Formula  Space group  Functional  Remark  Ratio of bulk to shear moduli (K/G)  P-wave velocity V$_{P}$ [km s⁻¹]  Transverse sound velocity [km s⁻¹]  Average speed of sound [km s⁻¹]  Debye characteristic temperature [K]  κ$_{min}$ [W m⁻¹ K⁻¹]
CaSc3Ni8  R3m  r²SCAN  metallic, and in good metals electrons carry most of the heat  2.52  5.75  2.93  3.28  408  1.1